We ran r²SCAN with HSE06 band edges on an interstitial chromium atom (Cr_i) in tetragonal BaTiO3 in #99 (in the growth that favours it most, with chemical potentials relative to the elements of 0 eV for Cr) (remark: the perfect host is probably unstable at 0 K; a lower state may be missing; not checked against measurements) and found that its energy of formation for net charge +5 with the electron chemical potential at the VBM is -5.96 eV, its energy of formation for net charge +4 with the electron chemical potential at the VBM is -5.34 eV, its energy of formation for net charge +3 with the electron chemical potential at the VBM is -4.49 eV, its energy of formation for net charge +2 with the electron chemical potential at the VBM is -2.93 eV and its defect formation energy E^f for a mid-gap Fermi level is 0.38 eV.

We ran LC-ωPBE-D3(BJ)/SMD//B3LYP-D4 on the aqueous reaction Sn(OH)3-OSi(OH)3 + F⁻ (Sn–O cleavage, Sn silicate cluster model) (3 further explicit waters, etchant at 1 mol/L, a path on which the metal first binds the new group) (remark: this method missed its lab check; includes the metal's uptake of water; the metal may hold too few waters; forms with a further bridge, which can be much lower, were left out) and found that its Gibbs free energy of the product complex relative to the separated reactants at 25 °C is -39.3 kJ mol⁻¹.